Task: estimate the r2SCAN meta-GGA result for Zn4Cu2Ni5 in #2.
Answer: bulk resistivity times mean free path along the axis where the product is largest 10.8 ×10⁻¹⁶ Ω m²

Q: What does r2SCAN meta-GGA give for ZnEuSrN2 in #107?
A: The Zn–N nearest-neighbor distance is 1.83 Å, the Eu–N nearest-neighbor distance is 2.38 Å and the Sr–N nearest-neighbor distance is 2.54 Å.

Q: What does r2SCAN meta-GGA give for MnCaN3 in #63?
A: The wavelength at the reflectance minimum is 700 nm and the reflectivity at the bottom of the spectral dip is 42 %.

Q: What does r2SCAN meta-GGA give for Sc6C2S in #162 (remark: metallic, and in good metals electrons carry most of the heat)?
A: The B/G ratio is 2.23, the longitudinal elastic wave velocity (v_l) is 6.32 km s⁻¹, the transverse elastic wave velocity v_t is 3.35 km s⁻¹, the average speed of sound is 3.74 km s⁻¹, the Debye temp. is 418 K and the amorphous limit of the lattice thermal conductivity is 1.0 W/(m·K).